DFT results

With PBEsol, we obtain for the (10-10) surface of Bi2SbTe (space group R-3m) (6.6 Å film) an average DOS within approximately ±0.2 eV of the Fermi level of 0.600 states/eV per atom.

Calculations on Cd substituting for Pt in Pt2B (space group P63/mmc) (1 in 16) with r2SCAN+SOC yield an average DOS within approximately ±0.4 eV of the Fermi level of 0.411 states/eV per atom.

With r2SCAN+rVV10, we obtain for a Ti_Mn center in tetragonal MnCoNi2 (space group P4/mmm) (substituted fraction x = 1/8) (remark: doubtful) an average DOS within approximately ±0.4 eV of the Fermi level of 0.624 states/eV per atom, a spin polarization near the Fermi level of -43.82 %, a total magnetization of the cell of 49.21 μB and a maximum site-projected spin moment of 3.629 μB.

Calculations on the monoclinic BaMnAs2O8(100) surface (space group C2/m) (8.1 Å thick layer) with HSE06 (remark: not the ground state) yield an IP of 7.54 eV.

With PBEsol, we obtain for the cubic RhNiZn2(110) surface (space group Fm-3m) (4.1 Å thick layer) an E_surf of 1.83 J/m2.

With WC, we obtain for the tetragonal Mg8Bi(100) surface (space group I4/mmm) (19.4 Å thick layer) a calculated band-gap energy of 0.00 eV.

With MACE-MPA-0 (machine-learned potential), we obtain for a neutral In_Al center (site 1 of 2) in rhombohedral ordered In0.5Al0.5Sb (space group R3m) (32-atom host supercell, chemical potentials taken from the elemental phases) an E_form of 0.05 eV.

Calculations on triclinic Mg5Pt20Zn13Sn2 (space group P1) (dopants far apart) with r2SCAN (remark: doubtful) yield a pair interaction energy (negative = attractive) of 0.227 eV.

With PBEsol, we obtain for a Zn_Li center (site 2 of 2) in triclinic CsLi2YBr6 (space group P1) (substituted fraction x = 1/6) a total magnetization of the cell of 1 μB and a maximum site-projected spin moment of 0.336 μB.

Calculations on the (010) surface of SrZn2Al5 (space group Immm) (14.6 Å film) with HSE06 yield an E_vac − EF of 4.00 eV.

With r2SCAN, we obtain for a sheet of hexagonal MoSeTe (space group P6_3mc) (layer number N = 1) a calculated band-gap energy of 1.41 eV.

Calculations on the tetragonal Sc5Pd4Zn(110) surface (space group P4/mmm) (9.2 Å thick layer) with PET-MAD-S 1.6 (machine-learned potential) yield an E_surf of 1.32 J/m2.